Simulation summary

We ran r2SCAN meta-GGA on Ag2Au2Zn7 (C2/m, no. 12) and found that its absorption cross section per unit volume of a small sphere in water from 400 to 700 nm is 13 μm²/μm³ and its absorption cross section per unit volume of a small sphere in water from 700 to 1350 nm is 2.3 μm²/μm³.